r2SCAN+rVV10 predicts that tetragonal ordered RbI₀.₆Br₀.₂Cl₀.₂ in I4mm, #107 has a net moment of 0.00 μB/atom.

LDA gives hexagonal PbPd₂Sb in P6̄m2, #187 a density of 11.14 g/cm³ and a states at Fermi level of 0.49 per eV per atom.